Ba5O15Ta4 (P-3m1) was studied in LDA, where its formation energy equals -3.39 eV atom⁻¹. Se4Sn2Sr (Fdd2) was studied in r2SCAN (remark: it relaxed far from the starting structure), where its formation energy equals -0.96 eV atom⁻¹.